{"compound": "m-hafnium oxide", "system": "W_Hf defect, charge +1, spin 1/2, about C1 symmetry, nucleus: O with 1 W at 2.08 Å and 3 Hf at 2.19 to 2.31 Å, 2.08 Å from the atom with the most spin, mean of 2 alike", "method": "DFT-HSE06", "oxygen-17 hyperfine interaction tensor eigenvalue closest to zero [MHz]": 5.23, "¹⁷O principal hyperfine coupling constant (middle by magnitude) [MHz]": 6.80, "¹⁷O A-tensor eigenvalue of largest magnitude [MHz]": -11.3, "core-polarisation term of the isotropic ¹⁷O HFCC [MHz]": 2.57}
{"compound": "α-quartz silica", "space_group": "No. 154", "system": "(Ge_Si + Hᵢ) complex, charge 0, spin 1/2, about C1 symmetry, nucleus: O with 1 Si at 1.62 Å and 1 Ge at 1.76 Å, 1.76 Å from the atom with the most spin", "method": "DFT-HSE06", "remark": "this charge is never the stable one", "oxygen-17 hyperfine interaction tensor eigenvalue closest to zero [MHz]": -31.2, "¹⁷O principal hyperfine coupling constant (middle by magnitude) [MHz]": -31.8, "¹⁷O A-tensor eigenvalue of largest magnitude [MHz]": -95.4, "core-polarisation term of the isotropic ¹⁷O HFCC [MHz]": 16.7}